Calculated properties

GGA-PBEsol run on Nb3Ru2Al [P4/mmm, no. 123] finished: D(E) averaged from about 0.2 eV below to about 0.2 eV above EF = 0.778 states/eV per atom, arithmetic mean of the Voigt and Reuss shear moduli = 74.20 GPa, Young's modulus E in the Hill approximation = 197.1 GPa, C11 = 353.7 GPa, C12 = 102.2 GPa, C13 = 143.8 GPa